Task: estimate the SevenNet-l3i5 (machine-learned potential) result for a neutral cadmium-site vacancy (V$_\text{Cd}$) (site 1 of 4) in PdPtCd$_4$Zn$_2$ (space group Pmm2, #25) (vs. pure elements, 32 atoms/cell).
Answer: formation energy 0.67 eV